Calculated properties

An ordered monolayer of the alcohol C18H38O (R-OH → RO* + ½ H2, R = octadecyl) on Cu(111) (clean surface) (areal density 3.64 nm⁻², 1-molecule supercell) was studied in BEEF-vdW on rev-vdW-DF2 geometries (remark: this kind of calculation missed its lab check; such changes were mostly too negative), where its overlayer-induced change in work function ΔW equals -1.38 eV.